crystal & space group & method & remark & result \\
\hline
GeNb$_3$Pt$_3$Si$_2$Sn & Pm & GGA-PBEsol & - & DOS within ~0.2 eV of E$_F$ 0.450 states/eV per atom \\
Al$_2$AsP & R3m & PET-OMAD-S+D3(BJ) (machine-learned potential) & without LO-TO splitting & ω$_{max}$(Γ) 427 cm⁻¹ \\